N vacancy near the interface of a Si$_{3}$N$_{4}$ layer on the polar faces of Al$_{0.25}$Ga$_{0.75}$N, 3.4 Å into the amorphous Si3N4 from interface 1, the metal face, (0001), of Al0.25Ga0.75N against Si3N4, at a site bonded to 3 Si by HSE06 (remark: one site in one model; includes a wider rearrangement of the stack; this method missed its lab check) -> E$_{T}$,vert(0→-1) − E$_{V}$(Al$_{0.25}$Ga$_{0.75}$N) 3.87 eV, lattice relaxation energy following the vertical 0 → -1 transition 0.90 eV, E$_{T}$,vert(-1→0) − E$_{V}$(Al$_{0.25}$Ga$_{0.75}$N) 2.08 eV, lattice relaxation energy following the vertical -1 → 0 transition 0.89 eV, mass-weighted distortion ΔQ (0/-1) 2.2 amu^½ Å
H interstitial near SiO$_{2}$ on both polar faces of Al$_{0.25}$Ga$_{0.75}$N, 4.8 Å into the Al0.25Ga0.75N from interface 2, the N face, (000-1), of Al0.25Ga0.75N against SiO2, bonded to 1 N at charge +1, bonded to 2 Al + 1 Ga at charge -1 by HSE06 (remark: one site in one model; one charge is only metastable; this method missed its lab check; includes rebonding) -> E$_{T}$,vert(0→+1) − E$_{V}$(Al$_{0.25}$Ga$_{0.75}$N) 0.08 eV, lattice relaxation energy following the vertical 0 → +1 transition 3.92 eV, mass-weighted distortion ΔQ (+1/0) 8.5 amu^½ Å
near-interface interstitial H atom in the Al$_{2}$O$_{3}$-on-Al$_{0.25}$Ga$_{0.75}$N(0001) stack, 5.0 Å into the amorphous Al2O3 from interface 1, the Ga face, (0001), of Al0.25Ga0.75N against Al2O3, bonded to 1 O at charge +1, bonded to 2 Al at charge -1 by HSE06 (remark: one site in one model; one charge is only metastable; the H stays a proton, with its electrons on the stack's own atoms; this method missed its lab check) -> E$_{T}$,vert(0→+1) − E$_{V}$(Al$_{0.25}$Ga$_{0.75}$N) 2.34 eV, lattice relaxation energy following the vertical 0 → +1 transition 2.37 eV, mass-weighted distortion ΔQ (+1/0) 3.3 amu^½ Å